Crystal	System	Theory	Remark	Magnetic moment of the Mn solute [μB]
Mn segregated to the Σ11 (113)[1-10] symmetric tilt GB in face-centred cubic Cu	substituting for Cu, 1.18 solute atoms per nm²	LDA	-	3.53
Mn at the Σ3 (112)[1-10] symmetric tilt grain boundary (coherent twin) in bcc Mo	substituting for Mo, 2.74 solute atoms per nm²	LDA	the functionals differ on the solute's moment	2.02
Mn substituting for Al at the (211) twin boundary in θ-CuAl2	1.36 solute atoms per nm²	GGA-PBEsol	may include another fault beside the boundary	3.08
Mn segregated to the Σ11 (113)[1-10] symmetric tilt GB in face-centred cubic Rh	substituting for Rh, 2.78 solute atoms per nm²	LDA	-	2.77
Mn on the Al site at the Σ3 (111)[1-10] symmetric tilt grain boundary of CsCl-type NiAl	3.52 solute atoms per nm²	LDA	-	3.34
Mn at the symmetric tilt GB in hcp Ru with boundary plane (10-11) and tilt axis [1-210]	substituting for Ru, 1.52 solute atoms per nm²	GGA-PBEsol	the functionals differ on the solute's moment	1.36
Mn substituting for Si at the Σ11 (113)[1-10] symmetric tilt grain boundary in fluorite CoSi2	1.07 solute atoms per nm²	GGA-PBEsol	-	3.21